First-principles data

According to PBEsol, monoclinic Pb4SSe2Te (space group #8) has a formation energy of -0.49 eV/atom.
According to PBE, Ti3CrZn2C (space group Fd-3m) has a formation energy of -0.25 eV/atom.
At the r²SCAN level, trigonal Al3N2P (space group #156) shows a formation energy of -1.03 eV/atom.
At the rev-vdW-DF2 level, orthorhombic WTiMo2Se8 (space group #25) shows a formation energy of -0.70 eV/atom.